MnAuNbS4 [Cm] was studied in r2SCAN+rVV10, where its magnetic moment equals 0.00 μB per atom.
Within r2SCAN, La2YCuO5 [P21/m] is found to have a magnetic moment of 0.00 μB per atom.
Y₂Ni₂O₅ [P2/m, no. 10] was studied in r2SCAN+U, where its magnetic moment equals 0.00 μB per atom.
Within r2SCAN, Mg₁₉C₂N₈TeS₂ [P6₃/mmc, no. 194] is found to have a magnetic moment of 0.00 μB per atom.
Within r2SCAN+U+rVV10, LaVF₇ [P2₁/c, no. 14] (remark: the magnetic order is undecided) is found to have a magnetic moment of 0.11 μB per atom.
LiInSe2 [Pna21] was studied in HSE06, where its magnetic moment equals 0.00 μB per atom.
Ta₁₂Mn₁₂C₅ [Imm2, no. 44] was studied in r2SCAN (remark: the magnetic order is undecided), where its magnetic moment equals 0.38 μB per atom.
FeInO₂F₂ [I4₁md, no. 109] was studied in r2SCAN, where its magnetic moment equals 0.00 μB per atom.
Within r2SCAN+rVV10, CuCo₂Se₃ [C2/m, no. 12] (remark: the magnetic order is undecided) is found to have a magnetic moment of 0.24 μB per atom.
Within r2SCAN+U, CoGa2O5 [C2/m] is found to have a magnetic moment of 0.00 μB per atom.
Within r2SCAN, TiWN3 [Pnma] is found to have a magnetic moment of 0.00 μB per atom.
Ba₃CS [C2/m, no. 12] was studied in r2SCAN (remark: the magnetic order is undecided), where its magnetic moment equals 0.02 μB per atom.
Within r2SCAN, LaMnFeCrN₄ [P1, no. 1] is found to have a magnetic moment of 0.04 μB per atom.
Within r2SCAN, GaTi₃N₄ [Pm, no. 6] is found to have a magnetic moment of 0.00 μB per atom.
BiInWSe₅ [P2₁/c, no. 14] was studied in r2SCAN+rVV10, where its magnetic moment equals 0.00 μB per atom.
Within r2SCAN, YZr4O9 [P1] (remark: the magnetic order is undecided) is found to have a magnetic moment of 0.07 μB per atom.
Within r2SCAN+rVV10, Pt₂ScInTe₅ [P3m1, no. 156] is found to have a magnetic moment of 0.00 μB per atom.
Mn4NiIrAs [P4/mmm] was studied in r2SCAN, where its magnetic moment equals 0.00 μB per atom.
SrZnSn₂ [P2₁/m, no. 11] was studied in r2SCAN, where its magnetic moment equals 0.00 μB per atom.
Ni3GeS5 [P21] was studied in r2SCAN+rVV10, where its magnetic moment equals 0.00 μB per atom.
Within r2SCAN+rVV10, Mn₃CoSb₅ [P6₃/mmc, no. 194] is found to have a magnetic moment of 1.34 μB per atom.
CuPdO2 [P2/m] was studied in r2SCAN+U, where its magnetic moment equals 0.00 μB per atom.
SiB2P2 [I41md] was studied in r2SCAN, where its magnetic moment equals 0.00 μB per atom.
bismuth orthoborate (BiBO₃) [R3m, no. 160] was studied in r2SCAN+rVV10, where its magnetic moment equals 0.00 μB per atom.
Within r2SCAN+rVV10, Be₃Bi₂P₄ [P2, no. 3] is found to have a magnetic moment of 0.00 μB per atom.
SnV3O9 [Cc] was studied in r2SCAN+U (remark: the magnetic order is undecided), where its magnetic moment equals 0.08 μB per atom.
Within r2SCAN, Cu₄MoO₅ [I4̄, no. 82] is found to have a magnetic moment of 0.00 μB per atom.
Within r2SCAN, GeSi₂O₂ [P1, no. 1] is found to have a magnetic moment of 0.00 μB per atom.
Within r2SCAN, Cs(O₂)₂Cl [I4/mmm, no. 139] is found to have a magnetic moment of 0.00 μB per atom.
CsCe(BO3)(CN2) [P-1] was studied in r2SCAN+rVV10, where its magnetic moment equals 0.00 μB per atom.
Sc₂HfN [C2/m, no. 12] was studied in r2SCAN, where its magnetic moment equals 0.00 μB per atom.
Within r2SCAN, YZrFe₂Ir₂ [Imm2, no. 44] is found to have a magnetic moment of 0.83 μB per atom.